compound, space group, system, measured, theory, result
NiIn2, Fm-3m, -, -, WC, V/N 19 Å3/atom
Sn3SSe2, C2/c, -, -, DFT (r2SCAN), E_f -0.4 eV per atom
Ni2AuCu, Cmmm, -, -, DFT (PBEsol), E_f 0.1 eV per atom
YSeO3F, P21/m, -0.75% strain applied along the [100] axis, -, G0W0+BSE, ground-state direct-exciton binding energy 1.592 eV; lowest optically allowed excitonic transition energy 5.167 eV; n_BSE(589 nm) 1.757
HgSnSeTe, P3m1, -, -, DFT (LDA), DOS near EF (about ±0.4 eV) 0.239 states/eV per atom
CuS, F-43m, -, "CuS (covellite, P63/mmc): formation enthalpy -53.1 kJ/mol (298.15 K)", DFT (PBEsol), E_f -0.2 eV per atom
HfZrAg, I4mm, -, -, PET-OMat-S (machine-learned potential), second-order elastic constant C44 61.13 GPa; Voigt-Reuss-Hill Poisson ratio ν_VRH 0.311; isotropic aggregate VP 4.005 km/s; transverse elastic wave velocity in the polycrystal 2.098 km/s; θD from the mean sound velocity 252.7 K
Hf2NbBi, P4/mmm, -, -, AM05, DOS near EF (about ±0.2 eV) 0.635 states/eV per atom; average vF 4.535 10⁵ m/s; GH 62.14 GPa; modulus of elasticity (Hill average) 160.1 GPa; second-order elastic constant C11 203.4 GPa; second-order elastic constant C12 102.4 GPa